First-principles data

* CdNiOS (space group P4/nmm, #129): r2SCAN electronic density of states near the Fermi level (within about 0.2 eV) 0.476 states/eV per atom, G_VRH 28.81 GPa, aggregate Young's modulus Y (VRH) 76.92 GPa, second-order elastic constant C11 246.0 GPa, second-order elastic constant C12 107.1 GPa, second-order elastic constant C13 46.58 GPa
* WNiGa (space group P-62m): SCAN electronic density of states near the Fermi level (within about 0.2 eV) 0.992 states/eV per atom
* HfMoS2Te2 (space group P3m1, #156): LDA electronic density of states near the Fermi level (within about 0.2 eV) 0.445 states/eV per atom
* ZrVLi (space group P4/nmm, #129), at 2.5 GPa: HSEsol electronic density of states near the Fermi level (within about 0.2 eV) 0.593 states/eV per atom
* Mo2TiSe6 (space group C2/m, #12): r²SCAN+rVV10 (remark: doubtful) electronic density of states near the Fermi level (within about 0.2 eV) 0.241 states/eV per atom
* SrIr2Zn (space group R-3m, #166): HSE03+SOC electronic density of states near the Fermi level (within about 0.2 eV) 0.532 states/eV per atom, avg. Fermi velocity vF 3.767 10⁵ m/s
* W5Ru (space group Cmmm): v2-sregTM electronic density of states near the Fermi level (within about 0.2 eV) 0.836 states/eV per atom
* TaNbSi2C4 (space group P3m1, #156), -4.5% biaxial strain in the (10-10) plane, other dimensions held: optB88-vdW (remark: doubtful) electronic density of states near the Fermi level (within about 0.2 eV) 0.333 states/eV per atom